Simulation summary

| Crystal | Symmetry | Method | Result |
|---|---|---|---|
| Y3ScO6 | R-3 | HSE06 hybrid DFT | theoretical least direct gap 6.22 eV |
| orthorhombic InS | Pnnm | AMSET without the carriers' screening of phonons (r2SCAN's bands fitted to HSE06's, with spin-orbit coupling) | mobility of electrons at 600 K by AMSET 41 cm²/(V s); peak power factor with electrons at 600 K by AMSET 7.0 μW/(cm K²); Seebeck coefficient with 10¹⁹ electrons per cm³ at 600 K by AMSET -289 μV/K; peak figure of merit with electrons at 600 K for an assumed lattice 0.33; mobility of electrons at 600 K by AMSET along the second-best axis 28 cm²/(V s); rate at which polar phonons scatter electrons in the pure crystal at 600 K 126.2 per ps |